Simulation summary

Compound & Symmetry & Case & Theory & Remark & Result \\
\hline
breakup of the free negative ion ZrF$_{4}$(AsH$_{3}$)⁻ into ZrF$_{3}$(AsH$_{3}$)⁻ and F fragments & - & - & ωB97M-V//ωB97X-D3(BJ) & not checked against measurements & E$_{diss}$ at 0 K 6.38 eV \\
Ru (0001), bare & - & bis(acetylacetonato)dicarbonylruthenium adsorbed, supercell area 1.57 nm², p$_{gas}$ = 10 Pa & transition-state theory on r2SCAN+rVV10 & the adsorbed molecule has a nearly broken bond & log10 of the equilibrium fractional coverage by the intact molecule at 250 °C, ignoring reactions 0.0 \\
reaction SiN(CH3)2* → N(CH3)2* + Si* on Si-terminated hexagonal MoSi2(10-11) & - & - & optB88-vdW//rev-vdW-DF2 & not checked against measurements & ΔE$_{rxn}$ (species adsorbed separately) 0.05 eV \\
electron-induced heterolytic cleavage FeH(CO)$_{4}$ → Fe(CO)$_{4}$⁺ + H⁻ in the gas phase & - & - & ωB97M-V//ωB97X-D3(BJ) & not checked against measurements; far from the other functionals; a ground state's spin is unsure & reaction threshold energy from thermochemistry at 0 K 8.77 eV \\
single gas-phase pair of neutral Sn and Re atoms & - & collision: head-on, energy: CM frame, electronic state: lowest found & scalar-relativistic ωB97M-V & not checked against measurements & minimum interatomic separation R$_{min}$ in a collision at 300 eV 0.991 Å; minimum interatomic separation R$_{min}$ in a collision at 1000 eV 0.745 Å; minimum interatomic separation R$_{min}$ in a collision at 3000 eV 0.549 Å \\
Si-Si bond cleavage in Si(OH)$_{3}$-SiH$_{3}$ (a cluster model of silicon) by HF in aqueous solution & - & no further explicit waters, etchant at 1 mol/L, direct path with no adduct & ωB97M-V/C-PCM//B3LYP-D4 & this method missed its lab check & Gibbs free energy of the reactant complex relative to the separated reactants at 25 °C 5.2 kJ mol⁻¹; Gibbs energy of the transition state relative to the separated reactants (Si-F forms, Si-Si breaks and H transfer, 25 °C) 164.5 kJ/mol; G(product complex) − G(separated reactants) at 25 °C -138.6 kJ mol⁻¹ \\
CH$_{3}$CHC* -> CH$_{2}$CHC* + H* on PtSi(011) with Si termination, in the b < a < c setting & - & - & RPBE//rev-vdW-DF2 & not checked against measurements; the surface itself rearranges & ΔE$_{rxn}$ (species adsorbed separately) -0.11 eV \\
hydroxylated α-Al2O3(0001), with 15.3 bridging OH per nm² & - & reaction O-H* + Hf(NEt2)4 → O-Hf(NEt2)3* + HNEt2 (first ligand exchange), 1.37 nm² cell & rev-vdW-DF2//r2SCAN+rVV10 & r2SCAN+rVV10 missed its lab check on barriers; a higher saddle may lie on the way; includes a rearrangement after desorption & E$_{a}$,overall incl. desorption (largest energy increase from any state to a later one) 0.74 eV \\
SiH(CH3)3 adsorbed on Co(0001) & - & - & r2SCAN+rVV10//rev-vdW-DF2 & the same calculation in rev-vdW-DF2 missed its lab check; some starts fell apart, so it may be short-lived & ΔE$_{ads}$ (negative for stable adsorption) -0.45 eV; formation energy taking CH$_{4}$(g), SiH$_{4}$(g) and H$_{2}$(g) as reference states 0.28 eV \\
gaseous SnCl4 & - & name: tin tetrachloride & binary-encounter-Bethe (BEB) theory on Hartree-Fock orbitals with an ωB97M-V threshold & not checked against measurements & incident electron energy at maximum ionization cross section 70 eV \\
zinc-blende GeSi & F-43m & interstitial H, ordered model, charge -1, no free-carrier scattering, 1e20 defects/cm³ & r2SCAN + T-matrix and Boltzmann transport & this method missed its lab check on dopants that give free carriers; the real, disordered material conducts heat much less well & mean phonon relaxation rate due to defect scattering at 0.5 THz 0.0053 ns⁻¹; mean phonon relaxation rate due to defect scattering at 1 THz 0.092 ns⁻¹; mean phonon relaxation rate due to defect scattering at 1.5 THz 0.57 ns⁻¹; mean phonon relaxation rate due to defect scattering at 2 THz 2.9 ns⁻¹; mean phonon relaxation rate due to defect scattering at 3 THz 44 ns⁻¹; mean phonon relaxation rate due to defect scattering at 4 THz 24 ns⁻¹ \\
Cl on S's site in free-standing monolayer MoS2 (2H) under 2% biaxial tension & - & - & HSE06 & such sites, shapes and spins missed their lab check & net magnetic moment from spin at q = -1 2 Bohr magnetons; nearest-neighbour Cl–Mo distance in charge state -1 2.56 Å; Bader charge of the Cl atom in charge state -1 -0.57 e \\
N_O in the W(110)/a-SiO$_{2}$/W(110) stack with 1.8 excess O per nm² & - & distance to the outermost electrode plane 1.3 Å, interface 1, neighbours: 1 Si, 2 W, sheet density 8.8×10¹³ cm⁻² & PBEsol & one site in one model; only its sign was checked against measurements & Δφ$_{bn}$ (positive if EWF rises) -0.01 eV \\
elemental tantalum & Im$\bar{3}$m, #229 & unsupported (110) film with a thickness of 0.7 nm, made, 3 layers of atoms, upper face decorated with ordered nitrogen adatoms (6.5 nm⁻²), J ∥ [001], T = 300 K & RPBE on rescaled r2SCAN geometries & not checked against measurements & width-normalized ballistic conductance 9.88 G₀/nm; G$_{ballistic}$/A 1.08 ×10¹⁵ S/m²; ballistic conductance per unit area normalised by its bulk value 0.620; conductivity ratio σ/σ$_{bulk}$ assuming equal, constant relaxation times 0.462; ballistic conductance relative to the clean film along the same crystal direction 0.597 \\
precursor complex for the gas-phase MoOF$_{4}$ + SiCl$_{2}$ → MoO(SiCl$_{2}$F)F$_{3}$ insertion & - & singlet state & PW6B95-D3(BJ)//ωB97X-D3(BJ) & not checked against measurements & H$_{rel}$ (298 K, separated reactants as zero) -37.7 kJ mol⁻¹ \\
0.5 ML O(3-fold hollow)/Mo(110)-(2×1) & - & O atom (bonded to C and Hf, and to 2 Mo of the surface) of intact adsorbed Hf(OMe)4, adsorption density 0.89 nm⁻² & r2SCAN+rVV10 & - & O–C bond length 1.45 Å; O–Hf bond length 2.21 Å; minimum O–Mo bond distance to the substrate 2.36 Å; largest O(adsorbate)–Mo(surface) bond distance 2.52 Å; height z (z = 0 at the top heavy atom of the adsorbate-free surface) 1.0 Å \\
W segregated to the coincidence interface between Mo(110) and Ti(0001) & - & substituting on the most open Mo site, one solute atom per 1.05 nm², matched at 15:14 surface cells, rotated by 0.4°, Ti strained by 1.4% and -0.6% & r²SCAN & not checked against measurements; an idealized interface, with no sites tried inside the Ti; the partner has distorted; a lower, rearranged form isn't counted & impurity segregation energy with respect to the substitutional position in bulk Mo (negative = attractive) 0.08 eV \\
4H-SiC & P63mc & Ni on Si's site, 4H polytype, charge -2, spin 1, on the hexagonal site of Si, about C3v symmetry, nucleus: Si with 4 C at 1.82 to 1.91 Å, 3.1 Å from the atom with the most spin, mean of 3 alike & HSE06 & the isotropic part lacks core polarization & A$_{iso}$(²⁹Si) 3.42 MHz; b(²⁹Si) (A∥ = a + 2b) -0.70 MHz \\
B4 zinc monoxide & - & point defect H$_{\mathrm{O}}$ & r²SCAN & - & net atomic charge of H from Bader analysis, defect charge state +1 -0.50 e \\
2H-WS2 & P63/mmc & As on W's site & DD-RSH-CAM & a further charge may be stable; this method missed its lab check & maximum stable charge state, q$_{max}$ 0.00 e \\
C & Fd-3m & under a constant hydrostatic tension of 2 GPa, in tension along [100], other stresses relaxed, stress and strain counted from the hydrostatic state & r²SCAN & - & dilatation at 15% applied strain in tension 14.4 %; dilatation at 17.5% applied strain in tension 17.4 %; dilatation at 20% applied strain in tension 20.5 %; dilatation at 22.5% applied strain in tension 23.7 %; dilatation at 25% applied strain in tension 27.0 %; dilatation at 27.5% applied strain in tension 30.5 % \\
HfZrO4 & P21 & interstitial Ti, an ordered alloy & DD-RSH-CAM & a lower state may be missing; less sure for a partly filled d or f shell; this method missed its lab check & (3+/2+) thermodynamic transition level above the valence band edge 4.26 eV; (3+/2+) thermodynamic transition level below the conduction band edge 2.48 eV; (2+/1+) thermodynamic transition level above the valence band edge 5.08 eV; (2+/1+) thermodynamic transition level below the conduction band edge 1.66 eV; (1+/0) thermodynamic transition level above the valence band edge 5.34 eV; (1+/0) thermodynamic transition level below the conduction band edge 1.40 eV \\
methylated amorphous SiO$_{2}$ with 2.8 Si-CH$_{3}$/nm² and 1.4 OH/nm² (model of SiOCH) & - & (2,4-dimethylpentadienyl)(ethylcyclopentadienyl)ruthenium adsorbed on a full inhibitor layer of acetic acid (bound by AcOH + OH* → C2H3O2* + H2O; 0.7 per nm²), supercell area of 1.45 nm² & transition-state theory on ωB97M-V//r2SCAN+rVV10 & not checked against measurements; one patch of a glass that a learned potential made; the slab may have a lower form; with estimated vibrations & log10 of the rate coefficient for molecular desorption in s⁻¹ at 150 °C 11.0; log10 of the rate coefficient for molecular desorption in s⁻¹ at 250 °C 12.6 \\
holes self-trapped as a peroxide in the +2 charge state in amorphous gallium zinc oxide (Ga:Zn atomic ratio 1:5) & - & on atoms within a few Å of an O site at the top of the valence band, originally bonded to Zn at 1.93 Å, Zn at 2.01 Å, Zn at 2.04 Å, Zn at 2.08 Å, Fermi level at the conduction band minimum, against the perfect film & HSE06 (relaxed in HSE06) & a learned potential made the glass; not checked against measurements, and a related check on crystals missed; one site in one model & E$_{f}$ (q = +2) 3.96 eV \\
non-crystalline In-Zn oxide of metal composition In:Zn = 1:5 & - & Zn atom (bonded to 4 O at 1.93 to 2.01 Å) (the lower in coupling of 2 such), non-defective cell, melt-quench realization 1 & LAK on r2SCAN geometries & such values missed their lab check; a learned potential made the glass & ⁶⁷Zn C_Q -19.5 MHz \\
single gas-phase pair of neutral S and Fe atoms & - & putative electronic ground state & scalar-relativistic r2SCAN & - & splitting between the two lowest-energy electron configurations found (R = 0.4 Å) 0.38 eV; splitting between the two lowest-energy electron configurations found (R = 0.45 Å) 0.48 eV; splitting between the two lowest-energy electron configurations found (R = 0.7 Å) 0.28 eV; splitting between the two lowest-energy electron configurations found (R = 1 Å) 0.79 eV; splitting between the two lowest-energy electron configurations found (R = 1.1 Å) 0.48 eV; splitting between the two lowest-energy electron configurations found (R = 1.2 Å) 0.36 eV \\
gaseous SeH(OEt) & - & name: ethoxohydridoselenium & ωB97M-V//ωB97X-D3(BJ) & not checked against measurements; spin-contaminated & anion vertical detachment energy 2.21 eV \\
MnP-type NiSi (110) twin boundary with P in place of Ni & - & solute concentration per unit boundary area: 1.47 nm⁻² & r²SCAN & not checked against measurements & most-stable-site segregation energy, bulk NiSi same-site reference, negative when bound -0.61 eV \\
gaseous AsO2F & - & name: fluorodioxoarsenic & PBE0-D3(BJ)//ωB97X-D3(BJ) & not checked against measurements & vertical ionisation energy (VIE) 12.55 eV; adiabatic IP 12.15 eV; E(neutral) − E(anion) with both at the neutral equilibrium geometry 1.38 eV; AEA 2.99 eV; anion vertical detachment energy 3.99 eV \\
Y–O bond cleavage in Y(OH)F(H$_{2}$O)-OY(OH)$_{2}$(H$_{2}$O) (a cluster model of Y$_{2}$O$_{3}$) by HF in aqueous solution & - & explicit solvation by 3 further H2O, 1 mol dm⁻³ etchant, mechanism in which the metal first coordinates the new ligand & ωB97M-V/SMD//B3LYP-D4 & this method missed its lab check; in ωB97M-V/SMD it lies below a neighboring minimum, so is no barrier from that side; includes the metal's uptake of water; the metal may hold too few waters; forms with a further bridge, which can be much lower, were left out & relative Gibbs energy of TS2 (2 H transfers, 25 °C, separated reactants = 0) -85.0 kJ mol⁻¹ \\
W (110), bare & - & tetrakis(tert-butoxo)hafnium adsorbed on a full inhibitor layer of pyridine (bound by pyridine → C5H4N* + ½ H2; 4.7 per nm²), less one molecule per cell,, supercell area 1.48 nm², p$_{gas}$ = 10 Pa & transition-state theory on rev-vdW-DF2//r2SCAN+rVV10 & not checked against measurements; with estimated vibrations & log10 of the equilibrium fractional coverage by the intact molecule at 250 °C, ignoring reactions -6.9 \\
H_i near the a-SiO$_{2}$/a-InGaZnO$_{4}$ interface & - & distance to interface 1 = 5.3 Å, in a-InGaZnO$_{4}$, CN(O) = 1 at q = +1, CN(Ga) = 1 at q = -1 & HISS & one site in one model; one charge is only metastable; the glass itself may hold the carrier; the same calculation in HSE06 missed its lab check & thermodynamic charge-state transition energy (+1/-1) measured from the valence band top of amorphous InGaZnO$_{4}$ 4.10 eV \\